Computed values

Crystal & Space group & System & Theory & Remark & Result \\
\hline
CsKPdCl$_{4}$ & Pmmm, No. 47 & - & PBEsol+DMFT & - & largest lasting moment of a d shell in the paramagnet 0.024 μB; largest instantaneous moment of a d shell 0.807 μB \\
Pd & Fm$\bar{3}$m, No. 225 & +1.6% uniaxial strain along [111] & PBEsol+DMFT & - & largest lasting moment of a d shell in the paramagnet 0.141 μB; largest instantaneous moment of a d shell 0.740 μB; mass enhancement of the quasiparticles 1.306 \\
Sc2CoRu2Ir & C2/m & - & PBEsol+DMFT & - & largest lasting moment of a d shell in the paramagnet 0.429 μB; largest instantaneous moment of a d shell 1.536 μB; mass enhancement of the quasiparticles 1.336 \\
Ti$_{4}$C$_{2}$GeSn & P$\bar{6}$m2, No. 187 & - & PBEsol+DMFT & - & largest lasting moment of a d shell in the paramagnet 0.083 μB; largest instantaneous moment of a d shell 1.574 μB; mass enhancement of the quasiparticles 1.112 \\
CoIrNi$_{2}$Cu$_{8}$ & I4/mmm, No. 139 & - & PBEsol+DMFT & - & largest lasting moment of a d shell in the paramagnet 1.220 μB; largest instantaneous moment of a d shell 1.721 μB; mass enhancement of the quasiparticles 2.141 \\
LuTiSbO$_{6}$ & P312, No. 149 & - & PBEsol+DMFT & - & largest lasting moment of a d shell in the paramagnet 0.000 μB; largest instantaneous moment of a d shell 1.146 μB \\
CrAu$_{5}$ & P2/m, No. 10 & - & PBEsol+DMFT & not the ground state & largest lasting moment of a d shell in the paramagnet 4.481 μB; largest instantaneous moment of a d shell 4.543 μB \\
Zr3Ti2Zn & P4/mmm & - & PBEsol+DMFT & - & largest lasting moment of a d shell in the paramagnet 0.238 μB; largest instantaneous moment of a d shell 1.659 μB; mass enhancement of the quasiparticles 1.103 \\
GeTiO$_{4}$ & Cc, No. 9 & +1% biaxial strain in the (100) plane & PBEsol+DMFT & - & largest lasting moment of a d shell in the paramagnet 0.058 μB; largest instantaneous moment of a d shell 1.203 μB \\
YNbN$_{2}$ & R$\bar{3}$m, No. 166 & - & PBEsol+DMFT & - & largest lasting moment of a d shell in the paramagnet 0.129 μB; largest instantaneous moment of a d shell 1.596 μB; mass enhancement of the quasiparticles 1.115 \\
NaMoIn$_{2}$F$_{6}$ & Fm$\bar{3}$m, No. 225 & - & PBEsol+DMFT & - & largest lasting moment of a d shell in the paramagnet 2.858 μB; largest instantaneous moment of a d shell 2.954 μB \\
tetragonal NiPtLa2B2N2 & P-4m2 & - & PBEsol+DMFT & - & largest lasting moment of a d shell in the paramagnet 0.046 μB; largest instantaneous moment of a d shell 1.044 μB; mass enhancement of the quasiparticles 1.079 \\
MgVO$_{3}$ & Cmcm, No. 63 & -3% uniaxial strain along [001] & PBEsol+DMFT & - & largest lasting moment of a d shell in the paramagnet 1.007 μB; largest instantaneous moment of a d shell 1.584 μB \\
NaMnSb & P4/nmm, No. 129 & -1% uniaxial strain along [100] & PBEsol+DMFT & - & largest lasting moment of a d shell in the paramagnet 4.784 μB; largest instantaneous moment of a d shell 4.807 μB \\
NbPt$_{3}$ & P4/mmm, No. 123 & - & PBEsol+DMFT & - & largest lasting moment of a d shell in the paramagnet 0.071 μB; largest instantaneous moment of a d shell 1.710 μB; mass enhancement of the quasiparticles 1.033 \\
B27 TiSi & - & -0.5% biaxial strain in the (001) plane & PBEsol+DMFT & - & largest lasting moment of a d shell in the paramagnet 0.036 μB; largest instantaneous moment of a d shell 1.638 μB; mass enhancement of the quasiparticles 1.135 \\
MnSnAl & P4$_{2}$/mmc, No. 131 & - & PBEsol+DMFT & - & largest lasting moment of a d shell in the paramagnet 1.453 μB; largest instantaneous moment of a d shell 2.335 μB; mass enhancement of the quasiparticles 3.403 \\
PdSnBi$_{2}$ & Cmmm, No. 65 & - & PBEsol+DMFT & - & largest lasting moment of a d shell in the paramagnet 0.010 μB; largest instantaneous moment of a d shell 0.683 μB; mass enhancement of the quasiparticles 1.004 \\
NaFeO$_{3}$ & R$\bar{3}$, No. 148 & - & PBEsol+DMFT & - & largest lasting moment of a d shell in the paramagnet 2.794 μB; largest instantaneous moment of a d shell 3.069 μB \\
Hf$_{3}$NbCN$_{3}$ & Pmm2, No. 25 & - & PBEsol+DMFT & - & largest lasting moment of a d shell in the paramagnet 0.104 μB; largest instantaneous moment of a d shell 1.635 μB; mass enhancement of the quasiparticles 1.047 \\
KBTiO$_{4}$ & I$\bar{4}$, No. 82 & - & PBEsol+DMFT & - & largest lasting moment of a d shell in the paramagnet 0.038 μB; largest instantaneous moment of a d shell 1.237 μB \\
Ca$_{2}$CoNi$_{2}$ & C2/m, No. 12 & - & PBEsol+DMFT & not the ground state & largest lasting moment of a d shell in the paramagnet 0.838 μB; largest instantaneous moment of a d shell 1.519 μB; mass enhancement of the quasiparticles 2.258 \\
tetragonal SrCuO$_{2}$ & - & - & PBEsol+DMFT & - & largest lasting moment of a d shell in the paramagnet 0.169 μB; largest instantaneous moment of a d shell 0.752 μB; mass enhancement of the quasiparticles 1.629 \\
RuAl2 & I4/mmm & - & PBEsol+DMFT & - & largest lasting moment of a d shell in the paramagnet 0.040 μB; largest instantaneous moment of a d shell 1.383 μB; mass enhancement of the quasiparticles 1.095 \\